We ran RPBE on a vacancy–Ti defect pair (V_Ta–Ti_Ta) in theta-tantalum(III) nitride (in the lowest form on its migration path) (remark: not checked against measurements) and found that its relaxation volume ΔV_rel is -5.3 Å3, its on-site magnetic moment of the solute is 0.0 μB and its change in total magnetic moment due to the defect is 0.0 μB.
We ran binary-encounter-Bethe (BEB) theory on Hartree-Fock orbitals with an ωB97M-V threshold on gaseous GeMe2Br (name: bromodimethylgermanium) (remark: not checked against measurements) and found that its Maxwellian electron-impact ionization rate coefficient at Te = 2 eV is 5.7e-16 m³/s, its Maxwellian electron-impact ionization rate coefficient at Te = 3 eV is 3.8e-15 m³/s, its Maxwellian electron-impact ionization rate coefficient at Te = 5 eV is 2.2e-14 m³/s and its Maxwellian electron-impact ionization rate coefficient at Te = 10 eV is 1e-13 m³/s.
When polar orthorhombic Hf₀.₅Zr₀.₅O₂ with Ce substituting for 6.25% of the cations ((001) film at -3% biaxial strain, one quasi-random Hf15Zr15Ce2O64 cell, single domain, axis 1 the long one and 3 along the polarization as counted from fluorite) is calculated with r2SCAN (remark: not checked against measurements), the e31 is -0.67 C m⁻², the e32 is -1.75 C m⁻², the e15 is 0.05 C m⁻² and the e24 is 0.88 C m⁻².
When one He atom in amorphous silicon oxycarbide with 9% C and no H (modelled as Si42C10O64) (at one cell's lowest site, centred 2.94 Å from the nearest atom of the undisturbed glass, closest contact He to O 2.94 Å) is calculated with r2SCAN+rVV10 (remark: not checked against measurements; the glass is a bond-switching model), the incorporation energy relative to the isolated gas species (negative if bound) is -0.04 eV and the ZPE correction to the solution energy is 0.02 eV.
When the reaction SiMe3(NHSiMe3) → hmds* + H* (by N-H scission; SiMe3(NHSiMe3) = hexamethyldisilazane) on clean ruthenium (0001) surface (1.01 nm² cell) is calculated with optB88-vdW//r2SCAN+rVV10 (remark: r2SCAN+rVV10 missed its lab check on barriers), the activation barrier from the adsorbed state is 1.26 eV and the transition-state level, with the zero of energy at the separated reactants is 0.38 eV.
We ran transition-state theory on optB88-vdW//r2SCAN+rVV10 on tetrakis(ethylmethylamido)hafnium adsorbed on a full inhibitor layer of trimethoxy(propyl)silane (bound by Si(nPr)(OMe)3 + H* → SiC5H13O2* + CH4O; 2.5 per nm²), less one molecule per cell, on amorphous HfO2 with 6.7 OH per nm² (1.19 nm² cell, gas at 10 Pa) (remark: not checked against measurements; crowded by its periodic images; one patch of a glass that a learned potential made; with estimated vibrations) and found that its log10(equilibrium coverage) of the molecularly adsorbed species at 250 °C, as a fraction of sites and with reactions neglected is -4.6.
We ran LAK on r2SCAN geometries on an O atom (bonded to 4 In; 4.00 Å from the defect) at interstitial H (charge -1; as H on metal; nearest metals In at 1.8 Å, In at 1.9 Å, Zn at 3.1 Å, In at 3.3 Å and Ga at 3.3 Å) in amorphous phase of In-Ga-Zn-O with 4:1:1 cation stoichiometry (remark: such values missed their lab check; a learned potential made the glass; usually not the lowest form at this charge) and found that its C_Q (e²qQ/h) of ¹⁷O is -1.77 MHz.
We ran scalar-relativistic r2SCAN on an isolated neutral Mo–Rh atom pair (lowest electronic state found) and found that its ε_HOMO(R = 1.3 Å) is -3.69 eV, its ε_HOMO(R = 1.4 Å) is -3.73 eV, its ε_HOMO(R = 1.5 Å) is -3.77 eV, its ε_HOMO(R = 1.6 Å) is -3.81 eV, its ε_HOMO(R = 1.8 Å) is -3.83 eV and its ε_HOMO(R = 2 Å) is -3.70 eV.
When the etch step *AlCl + *O + HF(g) + HF(g) → *AlCl-F + *O-H + HF(g) (HF splitting its H-F bond over AlCl and O, with a second HF as the proton's relay) on chlorinated (0001) surface of α-Al₂O₃ bearing 5.1 terminal chlorine atoms and 5.1 bridging OH groups per square nanometer (1.37 nm² cell) is calculated with HSE06-D3(BJ)//r2SCAN+rVV10 (remark: not checked against measurements; a higher saddle may lie on the way; the saddle covers only a later part of the step; the saddle covers only part of the step), the energy barrier for the back reaction from the adsorbed product complex is 0.38 eV.
We ran transition-state theory on HSE06-D3(BJ)//r2SCAN+rVV10 on the reaction O-[C4H12NSi]* + MoO2Cl2 → O-MoOCl2(O[C4H12NSi])* at a full inhibitor layer of bis(dimethylamino)dimethylsilane (bound by SiMe2(NMe2)2 + H* → SiC4H12N* + C2H7N; 2.0 per nm²) on beta-Si₃N₄ (0001) with 6.0 OH and 6.0 NH groups per nm² (1.50 nm² cell, gas at 10 Pa) (remark: not checked against measurements; from a constrained structure, not a true saddle; the slab has a lower form; with estimated vibrations) and found that its log10 of the net turnover frequency in s⁻¹ at 250 °C, neglecting competing reactions is -20.4, its log10 of the net turnover frequency in s⁻¹ at 400 °C, neglecting competing reactions is -16.2 and its log10 of the net turnover frequency in s⁻¹ at 550 °C, neglecting competing reactions is -13.5.
We ran HSE06 on YPd₂Si (Pnma, orthorhombic) (r2SCAN structure, axes c < b < a) and found that its product of bulk resistivity and electron mean free path for current along a, with constant mean free path is 35.9 ×10⁻¹⁶ Ω m², its ρ₀λ product along b (constant mean free path approximation) is 20.1 ×10⁻¹⁶ Ω m², its ρ₀λ product along c (constant mean free path approximation) is 53.9 ×10⁻¹⁶ Ω m² and its ρ×λ figure of merit (constant mean free path, from the isotropic average of the conductivity tensor) is 31.2 ×10⁻¹⁶ Ω m².
We ran PBE0-D3(BJ)//ωB97X-D3(BJ) on the polar dissociation of an isolated SCl₃ molecule to SCl₂⁺ and Cl⁻ by electron impact (remark: not checked against measurements) and found that its Eth (thermochemical, 0 K) is 6.74 eV.